Calculated properties

| Crystal | Symmetry | Case | Theory | Result |
|---|---|---|---|---|
| Cd3In2Al | Cmmm, orthorhombic | -3.6% (001) biaxial strain, out-of-plane dimension fixed | DFT-PBEsol | electronic density of states near the Fermi level (within about 0.2 eV) 0.357 states/eV per atom; half-trace of the in-plane stress tensor (compression negative) -5.288 GPa |
| ScNiBi2 | P4/nmm | at 1 GPa | mBEEF | electronic density of states near the Fermi level (within about 0.2 eV) 0.570 states/eV per atom |
| TlGeP | P3m1 | - | OFR2 | electronic density of states near the Fermi level (within about 0.2 eV) 0.037 states/eV per atom |
| Fe5Ga2Al | I4/mmm, tetragonal | spin-polarized, FM | DFT (LDA) | electronic density of states near the Fermi level (within about 0.2 eV) 1.191 states/eV per atom; near-EF spin polarization -45.18 %; largest atomic spin magnetic moment 2.404 μ_B |
| Y2TeS | R-3m | - | DFT-r2SCAN | electronic density of states near the Fermi level (within about 0.2 eV) 0.332 states/eV per atom; average band velocity magnitude at EF 3.777 10⁵ m/s; GH 39.89 GPa; Young's modulus (Voigt–Reuss–Hill average) 102.2 GPa; ΔE relative to P63/mmc 35.50 meV atom⁻¹; Hill-averaged Poisson ratio 0.282 |
| MgTi3Ru4 | R-3m, rhombohedral | +2% isotropic strain within the (0001) plane | WC | electronic density of states near the Fermi level (within about 0.2 eV) 0.639 states/eV per atom |
| WPd2NiGe2 | P-4m2 | at 12 GPa | DFT-r2SCAN | electronic density of states near the Fermi level (within about 0.2 eV) 0.942 states/eV per atom |
| CaCuO2 | Cmmm, orthorhombic | - | DFT-r2SCAN | electronic density of states near the Fermi level (within about 0.2 eV) 0.273 states/eV per atom |
| Pt2CuAl | P4/mmm, tetragonal | - | DFT-PBEsol | electronic density of states near the Fermi level (within about 0.2 eV) 0.184 states/eV per atom; average band velocity magnitude at EF 6.044 10⁵ m/s |
| Co3PtAl4 | Im-3m, cubic | - | WC | electronic density of states near the Fermi level (within about 0.2 eV) 0.468 states/eV per atom; near-EF spin polarization 44.67 %; largest atomic spin magnetic moment 0.430 μ_B |
| TiRh3 | P6_3/mmc, hexagonal | - | DFT-PBEsol | electronic density of states near the Fermi level (within about 0.2 eV) 0.855 states/eV per atom |
| NbV2S5Se | P3m1, trigonal | - | rev-vdW-DF2 | electronic density of states near the Fermi level (within about 0.2 eV) 0.607 states/eV per atom; near-EF spin polarization -1.74 %; largest atomic spin magnetic moment 0.609 μ_B |